MoCrAl3Si [C2] | DFT-r2SCAN | mean energy for a set of vacant lattice sites 2.11 eV
HfPt$_5$Ga [P4/mmm] | DFT-r2SCAN | mean energy for a set of vacant lattice sites 1.73 eV
Hf$_3$GaSi$_2$ [Cmcm] | DFT-r2SCAN | mean energy for a set of vacant lattice sites 2.49 eV
ZnSnBiSb [R3m] | r2SCAN+rVV10 | mean energy for a set of vacant lattice sites 1.13 eV